Computed values

(1 1 0) Y₃Sc₂Ga₃O₁₂ garnet surface by r2SCAN meta-GGA -> specific surface energy 1.91 J/m²
Gd₃MgRu₂ (space group P4/mmm, tetragonal) by a learned potential, on slabs that it relaxed and DFT didn't -> ⟨γ⟩_Wulff (MLIP-relaxed slabs, not DFT-relaxed) 1.22 J/m², percentage area of the dominant form in the equilibrium habit, from slabs optimised with a machine-learned interatomic potential and not DFT 34 %, flatness of the equilibrium crystal shape from slabs relaxed with a machine-learning potential rather than DFT 1.64, equilibrium morphology elongation (slabs optimised with an ML potential, not with DFT) 1, equilibrium morphology sphericity (slabs optimised by ML potential, not by DFT) 0.91